First-principles data

Calculations on the (010) surface of Y6PdCu5 in Cmmm (7.3 Å film) with r²SCAN yield a specific surface energy of 1.22 J/m².
With SG4, we obtain for the (10-11) face of La2Pd6In in P-3m1 (t_film = 3.9 Å) (remark: doubtful: it includes the strain energy of another functional's geometry) a specific surface energy of 1.23 J/m².
With r²SCAN, we obtain for the (100) face of ordered Ta0.75Nb0.25N in Imm2 (t_film = 5.9 Å) (remark: doubtful: it includes the strain energy of another functional's geometry) a specific surface energy of 3.33 J/m².
Calculations on the (010) face of YSeO3F in P2_1/m (t_film = 3.5 Å) with CHGNet 0.3.0 (machine-learned potential) yield a specific surface energy of 0.37 J/m².
With LDA, we obtain for the (010) face of Li2PbGeS3Se in Cm (t_film = 13.8 Å) (remark: doubtful: it includes the strain energy of another functional's geometry) a specific surface energy of 0.54 J/m².
Calculations on the (001) surface of VIr2Al8 in Immm (11.1 Å film) with HISS+SOC (remark: doubtful: it includes the strain energy of another functional's geometry) yield a specific surface energy of 2.37 J/m².
With PET-OMat-S (machine-learned potential), we obtain for the (110) face of Sc4TiSb5 in I4/mmm (t_film = 11.5 Å) a specific surface energy of 0.47 J/m².
With MACE-MPA-0 (machine-learned potential), we obtain for the (010) face of Sc2V2O7 in C2/m (t_film = 4.4 Å) a specific surface energy of 1.29 J/m².
With PBEsol, we obtain for the (10-10) face of LaAg2Sn in P6_3/mmc (t_film = 12.4 Å) a specific surface energy of 1.11 J/m².
Calculations on the (001) face of NpS (neptunium monosulfide) in Fm-3m (t_film = 8.1 Å) with PET-OMat-S (machine-learned potential) yield a specific surface energy of 0.72 J/m².
Calculations on the (010) face of YMoN3 in Pmc2_1 (t_film = 11.8 Å) with LDA (remark: doubtful: it includes the strain energy of another functional's geometry) yield a specific surface energy of 1.19 J/m².
Calculations on the (010) face of ordered In0.5Ga0.5P in Cm (t_film = 4.0 Å) with r²SCAN yield a specific surface energy of 0.61 J/m².
Calculations on the (010) face of Ta2NiGe in P2_1/m (t_film = 7.2 Å) with r²SCAN+rVV10 yield a specific surface energy of 2.95 J/m².
With rSCAN, we obtain for the (101) surface of BaIr2B2 in I4/mmm (11.1 Å film) (remark: doubtful: it includes the strain energy of another functional's geometry) a specific surface energy of 1.47 J/m².
Calculations on the (11-20) face of AuAgCuIn in P3m1 (t_film = 6.0 Å) with PBEsol yield a specific surface energy of 0.81 J/m².
Calculations on the (110) face of Y3Cu4Zn2 in C2/m (t_film = 7.8 Å) with HISS (remark: doubtful: it includes the strain energy of another functional's geometry) yield a specific surface energy of 1.24 J/m².
Calculations on the (010) surface of CuTiGe in Pnma (5.7 Å film) with r²SCAN yield a specific surface energy of 1.92 J/m².
Calculations on the (010) surface of CsK2Br3 in Immm (13.7 Å film) with PET-OMat-S (machine-learned potential) yield a specific surface energy of 0.07 J/m².
Calculations on the (110) face of Fe2PtPd in P4/mmm (t_film = 7.6 Å) with HSE06 (remark: doubtful: it includes the strain energy of another functional's geometry) yield a specific surface energy of 1.77 J/m².
With EAM (force field), we obtain for the (110) surface of Zr2TiAl in Fm-3m (7.2 Å film) a specific surface energy of 1.28 J/m².
Calculations on the (010) face of V4Pd in Fmmm (t_film = 4.2 Å) with PBEsol yield a specific surface energy of 2.45 J/m².
With HSE06, we obtain for the (010) face of Ti3S in Cmcm (t_film = 9.2 Å) (remark: doubtful: it includes the strain energy of another functional's geometry) a specific surface energy of 2.26 J/m².
With HSEsol+SOC, we obtain for the (001) face of ScPtAg in P4/nmm (t_film = 8.7 Å) (remark: doubtful: it includes the strain energy of another functional's geometry) a specific surface energy of 1.70 J/m².
With r²SCAN, we obtain for the (001) face of NiAuSn2 in Pmmn (t_film = 9.0 Å) a specific surface energy of 0.84 J/m².
Calculations on the (100) face of La2NiAl4Ge2 in I4/mmm (t_film = 6.3 Å) with LDA (remark: doubtful: it includes the strain energy of another functional's geometry) yield a specific surface energy of 1.27 J/m².
Calculations on the (110) face of TiMnAl2 in P4/mmm (t_film = 5.9 Å) with PBEsol yield a specific surface energy of 2.00 J/m².
Calculations on the (101) face of Mg4NbRh5 in P4/mmm (t_film = 12.2 Å) with LDA (remark: doubtful: it includes the strain energy of another functional's geometry) yield a specific surface energy of 2.36 J/m².
With MACE-MPA-0 (machine-learned potential), we obtain for the (0001) face of Zr3NO in R-3 (t_film = 20.8 Å) a specific surface energy of 1.44 J/m².
With MACE-MPA-0 (machine-learned potential), we obtain for the (001) face of ordered LiTe0.5S1.5 in P2_1/c (t_film = 11.5 Å) a specific surface energy of 0.17 J/m².
With HSE06, we obtain for the (10-11) face of LaYO3 (lanthanum yttrium oxide) in P6/mmm (t_film = 12.1 Å) a specific surface energy of 0.73 J/m².
With PET-OMAD-S (machine-learned potential), we obtain for the (010) surface of CdZnSeTe in Cc (12.9 Å film) a specific surface energy of 0.31 J/m².
Calculations on the (11-20) surface of BaSrIrGa in R3m (8.7 Å film) with HSEsol+SOC (remark: doubtful: it includes the strain energy of another functional's geometry) yield a specific surface energy of 0.62 J/m².